monoclinic lithium metazirconate (space group C2/c), +3% (001) biaxial strain, out-of-plane dimension fixed | PBE | E_strain: 12.25 meV per atom | average in-plane stress (σ_xx + σ_yy)/2 (tensile > 0): 6.324 GPa
beta-diantimony tetroxide (space group C2/c), +1.6% uniaxial strain parallel to [001] | PBEsol+D3(BJ) | E_strain: 1.551 meV per atom | uniaxial stress (+ tensile, − compressive): 2.446 GPa
calcite (calcium carbonate), +0.75% shear deformation between [1-100] and [0001] | r2SCAN | E_strain: 0.089 meV per atom | tangential stress: 0.270 GPa
rhombohedral Hf3Si3N8 (space group R3), +2.25% uniaxial strain parallel to [0001] | PET-MAD-S 1.6+D3(BJ) (machine-learned potential) | E_strain: 6.111 meV per atom | uniaxial stress (+ tensile, − compressive): 7.555 GPa
orthorhombic RbRu2Ge2 (space group Fddd), +2% (100) biaxial strain, out-of-plane dimension fixed | PBE | E_strain: 9.933 meV per atom | average in-plane stress (σ_xx + σ_yy)/2 (tensile > 0): 3.655 GPa
InGa2Al2P5 (space group Imm2), -1.2% biaxial strain in the (010) plane | GFN1-xTB (tight binding) | E_strain: 2.845 meV per atom | average in-plane stress (σ_xx + σ_yy)/2 (tensile > 0): -1.698 GPa
rhombohedral HgZnTe2 (space group R3m), +2% isotropic strain within the (11-20) plane | PET-OMat-S+D3(BJ) (machine-learned potential) | E_strain: 5.939 meV per atom | average in-plane stress (σ_xx + σ_yy)/2 (tensile > 0): 1.476 GPa
wurtzite aluminum nitride (space group P6_3mc), -1.5% uniaxial strain parallel to [11-20] | MEAM (force field) | E_strain: 1.472 meV per atom | uniaxial stress (+ tensile, − compressive): -3.117 GPa
vacancy-ordered double perovskite cesium hexaiodostannate, +1.5% isotropic strain within the (001) plane | PBEsol+D3 | E_strain: 1.013 meV per atom | average in-plane stress (σ_xx + σ_yy)/2 (tensile > 0): 0.261 GPa
hexagonal K6ZnS4 (space group P6_3mc), +1.5% uniaxial strain parallel to [11-20] | MACE-MPA-0 (machine-learned potential) | E_strain: 0.661 meV per atom | uniaxial stress (+ tensile, − compressive): 0.474 GPa
monoclinic Cd4SSe2Te (space group Pm), +2% isotropic strain within the (001) plane | PBEsol | E_strain: 4.532 meV per atom | average in-plane stress (σ_xx + σ_yy)/2 (tensile > 0): 1.375 GPa
ZrTiSe4, two-dimensional crystal, biaxial in-plane strain ε = +0.8% | PET-OMat-S (machine-learned potential) | E_strain: 1.099 meV per atom | average in-plane stress (tensile positive): 0.556 N/m